Computed values

Task: estimate the HISS result for a (101̄0) slab of Al₃Sc₃Si₂Zn in No. 189 (film 11.6 angstroms in thickness).
Answer: E_vac − EF 3.27 eV